Simulation summary

formula  space group  theory  ΔE_hull [meV atom⁻¹]  energy of cohesion [eV per atom]  density [g/cm3]  heat of formation with spin-orbit effects included [eV per atom]
PaS₄Sc  C2/m, No. 12  r²SCAN+rVV10  54  5.80  4.47  -1.917